Computed values

Q: What does DFT-r2SCAN give for tetragonal BaNiPdAs₂ (space group I-4m2)?
A: The formation energy per atom is -0.74 eV atom⁻¹.

Q: What does r²SCAN+rVV10 give for monoclinic Na₂CeTbSe₄ (space group P2/m)?
A: The formation energy per atom is -1.97 eV atom⁻¹.

Task: estimate the DFT-r2SCAN result for C14 HfFe₂ (space group P6₃/mmc).
Answer: principal component of the electric field gradient at the hafnium site -0.26 ×10²¹ V/m², EFG asymmetry parameter η at the Hf site 0.00, magnitude of e²qQ/h at the Hf site 20.9 MHz and frequency of the uppermost Hf NQR line 4.48 MHz

Task: estimate the r²SCAN+rVV10 result for trigonal AgSb₂ (space group P-3m1).
Answer: nearest-neighbour bond length d(Ag–Sb) 2.91 angstrom

Task: estimate the DFT-r2SCAN result for monoclinic AcSnF₇ (space group P2₁).
Answer: nearest-neighbour bond length d(Sn–F) 1.96 angstrom and nearest-neighbour bond length d(Ac–F) 2.41 angstrom

Q: What does DFT-r2SCAN give for cubic WCr₄Ga (space group F-43m)?
A: The calculated band gap with SOC is 0.00 eV.

Task: estimate the DFT-r2SCAN result for tetragonal Ca₂Pd₄GaSi₃ (space group P-4m2).
Answer: principal component of the electric field gradient at the calcium site 1.03 ×10²¹ V/m², EFG asymmetry parameter η at the Ca site 0.17, magnitude of e²qQ/h at the Ca site 1.01 MHz, frequency of the uppermost Ca NQR line 0.216 MHz, principal component of the electric field gradient at the gallium site -3.63 ×10²¹ V/m² and EFG asymmetry parameter η at the Ga site 0.00

Task: estimate the r²SCAN+rVV10 result for monoclinic La₆Sb₃As₂Se (space group C2/m).
Answer: avg. Bader vol. (La) 23.8 Å3, avg. Bader vol. (Sb) 43.1 Å3, avg. Bader vol. (As) 37.0 Å3 and avg. Bader vol. (Se) 35.4 Å3